Ce2 Fe1 Ge4 (Amm2), +2% [100] uniaxial strain by r2SCAN => density of states within about 0.2 eV of the Fermi level 1.081 states/eV per atom, spin polarisation near the Fermi level 22.44 %, largest spin moment on one atom 1.838 μB